DFT results

[ωB97M-V without VV10//ωB97X-D3(BJ)] gaseous Sn(OH)(dmap), name: (1-dimethylamino-2-propoxo)(hydroxo)tin: dipole moment = 3.94 D
[PBE0-D3(BJ)] gaseous GaCl2(NHEt): dipole moment = 2.86 D, HOMO energy = -7.39 eV, theoretical HOMO-LUMO gap = 6.20 eV, zero-point energy = 224.1 kJ/mol, standard entropy at 298 K = 404 J/(mol K), harmonic wavenumber of the strongest infrared band = 1160 cm-1
[PBE0-D3(BJ)] gaseous Se(tBu)2: dipole moment = 1.49 D, HOMO energy = -5.87 eV, theoretical HOMO-LUMO gap = 5.63 eV, zero-point energy = 640.4 kJ/mol, standard entropy at 298 K = 448 J/(mol K), harmonic wavenumber of the strongest infrared band = 3034 cm-1
[scalar-relativistic r2SCAN] isolated neutral B–Os atom pair, lowest electronic state found, positive when Os carries the partial positive charge: dipole moment (0.2 Å apart) = -0.86 D, dipole moment (0.25 Å apart) = -1.10 D, dipole moment (0.3 Å apart) = -1.41 D, dipole moment (0.35 Å apart) = -1.62 D, dipole moment (0.4 Å apart) = -1.59 D, dipole moment (0.45 Å apart) = -1.47 D
[ωB97M-V without VV10//ωB97X-D3(BJ)] gaseous RuH2(PF3)4, name: dihydridotetrakis(trifluorophosphine)ruthenium: dipole moment = 0.02 D
[scalar-relativistic r2SCAN] isolated neutral Ne–Sr atom pair, lowest electronic state found, positive when Sr carries the partial positive charge: dipole moment (3 Å apart) = -1.25 D, dipole moment (3.25 Å apart) = -0.96 D, dipole moment (3.5 Å apart) = -0.70 D
[ωB97M-V without VV10//ωB97X-D3(BJ)] gaseous BF(NH2), name: amidofluoroboron: dipole moment = 2.49 D
[PBE0-D3(BJ)] gaseous In(nBu)Cl2: dipole moment = 4.38 D, HOMO energy = -8.10 eV, theoretical HOMO-LUMO gap = 6.51 eV, zero-point energy = 325.3 kJ/mol, standard entropy at 298 K = 446 J/(mol K), harmonic wavenumber of the strongest infrared band = 360 cm-1
[PBE0-D3(BJ)] gaseous Ti(iBu)(NMe2)3: dipole moment = 1.50 D, HOMO energy = -6.10 eV, theoretical HOMO-LUMO gap = 5.66 eV, zero-point energy = 959.3 kJ/mol, standard entropy at 298 K = 630 J/(mol K), harmonic wavenumber of the strongest infrared band = 2972 cm-1
[ωB97X-D3(BJ)] gaseous MoH(OSiH(OSiH3)2)Cp2: dipole moment = 4.79 D
[ωB97M-V without VV10//ωB97X-D3(BJ)] gaseous InF3, name: indium trifluoride: dipole moment = 0.03 D
[ωB97M-V without VV10//ωB97X-D3(BJ)] gaseous CrO2, name: chromium dioxide: dipole moment = 4.24 D
[PBE0-D3(BJ)] gaseous Co(dmap)2, dmap: 1-dimethylamino-2-propoxo: dipole moment = 0.18 D, HOMO energy = -5.16 eV, theoretical HOMO-LUMO gap = 4.95 eV, zero-point energy = 912.4 kJ/mol, standard entropy at 298 K = 550 J/(mol K), harmonic wavenumber of the strongest infrared band = 3016 cm-1
[scalar-relativistic r2SCAN] isolated neutral V–Xe atom pair, lowest electronic state found, positive when Xe carries the partial positive charge: dipole moment (0.3 Å apart) = 2.02 D, dipole moment (0.35 Å apart) = 1.43 D, dipole moment (0.4 Å apart) = -1.63 D, dipole moment (0.45 Å apart) = -2.13 D, dipole moment (0.5 Å apart) = -1.60 D, dipole moment (0.6 Å apart) = -1.41 D
[PBE0-D3(BJ)] gaseous Pt(MeCp)HMe2: dipole moment = 1.98 D, HOMO energy = -6.33 eV, theoretical HOMO-LUMO gap = 5.94 eV, zero-point energy = 509.5 kJ/mol, standard entropy at 298 K = 449 J/(mol K), harmonic wavenumber of the strongest infrared band = 2371 cm-1
[ωB97M-V without VV10//ωB97X-D3(BJ)] gaseous CH3F, name: fluoromethane: dipole moment = 1.84 D, mean static electronic polarizability = 2.54 Å³
[ωB97X-D3(BJ)] gaseous CH3CH(CH3)OCH3: dipole moment = 1.34 D
[scalar-relativistic r2SCAN] isolated neutral Nb–Bi atom pair, lowest electronic state found, positive when Bi carries the partial positive charge: dipole moment (0.4 Å apart) = -3.07 D, dipole moment (0.45 Å apart) = -2.37 D, dipole moment (0.5 Å apart) = -4.67 D, dipole moment (0.6 Å apart) = -5.28 D, dipole moment (0.7 Å apart) = -4.81 D, dipole moment (0.8 Å apart) = -4.34 D
[rev-vdW-DF2] gaseous Ga(CH2tBu)(acac)(Me) (CH2tBu has SMILES CC(C)(C)[CH2-]), from the crystal with space group P21/c, 4 formula units per primitive cell, hypothetical packing copied from the In analogue: dipole moment = 2.95 D, mean Ga-O bond length = 1.981 Å, mean Ga-C bond length = 1.972 Å
[rev-vdW-DF2] gaseous Al2(NEt2)2H4, from the crystal with space group P21/c, 2 formula units per primitive cell: dipole moment = 0.00 D, lowest harmonic wavenumber = 7 cm-1, mean Al-N bond length = 1.975 Å
[scalar-relativistic r2SCAN] isolated neutral Sb–Ir atom pair, lowest electronic state found, positive when Ir carries the partial positive charge: dipole moment (0.9 Å apart) = -2.36 D, dipole moment (1 Å apart) = -1.66 D, dipole moment (1.1 Å apart) = -1.14 D, dipole moment (1.2 Å apart) = -0.72 D, dipole moment (1.3 Å apart) = -1.71 D, dipole moment (1.4 Å apart) = -1.22 D
[PBE0-D3(BJ)] gaseous NbHF4: dipole moment = 0.20 D, HOMO energy = -9.83 eV, theoretical HOMO-LUMO gap = 6.83 eV, zero-point energy = 43.4 kJ/mol, standard entropy at 298 K = 334 J/(mol K), harmonic wavenumber of the strongest infrared band = 707 cm-1
[scalar-relativistic r2SCAN] isolated neutral Ga–Ir atom pair, lowest electronic state found, positive when Ir carries the partial positive charge: dipole moment (0.8 Å apart) = -0.02 D, dipole moment (0.9 Å apart) = 0.04 D, dipole moment (1 Å apart) = 0.11 D, dipole moment (1.1 Å apart) = 0.27 D, dipole moment (1.2 Å apart) = 0.38 D, dipole moment (1.3 Å apart) = 0.21 D
[PBE0-D3(BJ)] gaseous Ru(C6H6)(chd), chd: 1,3-cyclohexadiene: dipole moment = 1.79 D, HOMO energy = -5.39 eV, theoretical HOMO-LUMO gap = 5.12 eV, zero-point energy = 597.6 kJ/mol, standard entropy at 298 K = 427 J/(mol K), harmonic wavenumber of the strongest infrared band = 3018 cm-1
[ωB97M-V without VV10//ωB97X-D3(BJ)] gaseous Mo(C6H6)(CO)3, name: (benzene)tricarbonylmolybdenum: dipole moment = 5.55 D
[ωB97M-V without VV10//ωB97X-D3(BJ)] gaseous RhCp(py), name: (cyclopentadienyl)(pyridine)rhodium: dipole moment = 2.80 D
[PBE0-D3(BJ)] gaseous HfCp2H2: dipole moment = 2.24 D, HOMO energy = -7.05 eV, theoretical HOMO-LUMO gap = 5.65 eV, zero-point energy = 477.1 kJ/mol, standard entropy at 298 K = 424 J/(mol K), harmonic wavenumber of the strongest infrared band = 822 cm-1
[ωB97M-V without VV10//ωB97X-D3(BJ)] gaseous Al(MeCp), name: (methylcyclopentadienyl)aluminium: dipole moment = 1.18 D
[scalar-relativistic r2SCAN] an isolated pair of neutral Cr and Tl atoms, lowest electronic state found, positive if the Tl end is positive: dipole moment (0.7 Å apart) = -2.30 D, dipole moment (0.8 Å apart) = -2.05 D, dipole moment (0.9 Å apart) = -2.20 D, dipole moment (1 Å apart) = -2.74 D, dipole moment (1.1 Å apart) = 0.93 D, dipole moment (1.2 Å apart) = 0.05 D
[ωB97M-V without VV10//ωB97X-D3(BJ)] gaseous SiMe2(OSiMe3), name: dimethyl(trimethylsiloxo)silicon: dipole moment = 0.77 D
[rev-vdW-DF2] gaseous Pb(C9H10NS2)2 (C9H10NS2 has SMILES CN(Cc1ccccc1)C(=S)[S-]), from the crystal with space group P2/c, 2 formula units per primitive cell: dipole moment = 3.90 D, mean Pb-S bond length = 2.790 Å
[PBE0-D3(BJ)] gaseous InMe2(iBu): dipole moment = 0.40 D, HOMO energy = -6.64 eV, theoretical HOMO-LUMO gap = 5.82 eV, zero-point energy = 501.7 kJ/mol, standard entropy at 298 K = 465 J/(mol K), harmonic wavenumber of the strongest infrared band = 3101 cm-1